{"formula": "Hg2CdTe3", "sg": "Cc, #9", "xc": "r2SCAN+rVV10", "E_form [eV per atom]": -0.28}
{"formula": "Sc2ZnN", "sg": "Cmcm, #63", "xc": "r2SCAN", "E_form [eV per atom]": -1.24}